DFT results

Mo(110) slab with a p(2×1) array of O adatoms in threefold-coordinated hollows (½ monolayer), surface Mo atom (bonded to O and 10 Mo, and to Cl of the adsorbate; 1.1 Å below the adsorbate-free surface's top heavy atom; one of 2 alike) beside intact adsorbed AlCl3, adsorbed at an areal density of 0.89/nm² by r2SCAN ΔSCF on r2SCAN+rVV10 geometries (remark: its lab check passed, but had no case like this; at best metastable, as a reacted form is lower) => core-level Mo 3d5/2 binding energy (from the Fermi level, calibrated to one measured line) 227.91 eV, core-level Mo 3d5/2 binding-energy shift (relative to the substrate's own line) 0.02 eV, initial-state part of the Mo 3d5/2 shift (relative to the substrate's own line) 0.19 eV, final-state (screening) part of the Mo 3d5/2 shift (relative to the substrate's own line) -0.17 eV